{"compound": "Lu₂RuCu₃Si₄", "space_group": "#115", "method": "r2SCAN meta-GGA", "proportion of the positive part of the thermal expansion coefficient α at room temperature cancelled by phonons with Grüneisen parameter γ < 0, from the r2SCAN functional [%]": 0.00, "mean linear thermal expansion coefficient at room temperature within the full quasi-harmonic approximation (r2SCAN) [ppm/K]": 11.4, "average αK_T from 300 to 1000 K calculated with r²SCAN [MPa/K]": 4.77}